compound & space group & system & functional & remark & result \\
\hline
Sn$_{3}$H$_{12}$GaN & #160 & - & rVV10 & doubtful: two programs disagree under rVV10 & lowest zone-center optical phonon frequency (negative if imaginary) -62.18 cm^-1 \\
Sc2O & P63mc & - & r²SCAN & - & ΔE$_{f}$ -2.09 eV per atom \\
ZrCo3B & Pm-3m & on the lattice of ZrRh3B & r²SCAN & - & lowest zone-center optical phonon frequency (negative if imaginary) 109.3 cm^-1 \\
CrAu5 & Cmmm & -2.25% biaxial strain in the (001) plane & r²SCAN & - & density of states N(E) averaged over approximately E$_{F}$ ± 0.4 eV 0.322 states/eV per atom; Γ-point frequency of the computational cell's topmost phonon branch 190.7 cm^-1; largest local spin magnetic moment μ$_{spin}$ 3.929 μB \\
CuCd2InSe4 & Cm & +1% biaxial strain in the (010) plane & SevenNet-0 (machine-learned potential) & - & total energy per atom referenced to zero strain 1.054 meV atom⁻¹; average in-plane stress (σ$_{xx}$ + σ$_{yy}$)/2 (tensile > 0) 0.615 GPa \\
CuSn$_{2}$Sb & #160 & - & PET-OMAD-S (machine-learned potential) & without LO-TO splitting & highest optical phonon frequency at Γ 168 cm^-1 \\
As$_{2}$GaN$_{3}$ & #156 & - & RPA@r2SCAN & - & ΔE$_{f}$ 0.41 eV per atom \\
LaYRu$_{2}$Si$_{2}$ & #99 & - & BEEF-vdW & - & ΔE$_{f}$ -0.78 eV per atom \\
CaBiO$_{2}$I & #107 & - & HSE & - & ΔE$_{f}$ -1.89 eV per atom \\
MgP2 & Pna21 & - & r2SCAN+D3(BJ)-ATM & - & orientationally averaged electronic relative permittivity ε$_{r}$,∞ 6.788; directionally averaged long-wavelength refractive index 2.605 \\
IrAgZn$_{4}$Si$_{2}$ & #187 & - & DFT-LDA & - & average volume per atom 14.7 Å^3/atom \\
rhodium (Rh) & #194 & biaxial ε$_{∥}$ = -2%, (0001) plane & HSE & doubtful & mean Fermi velocity ⟨v$_{F}$⟩ 4.967 10⁵ m/s \\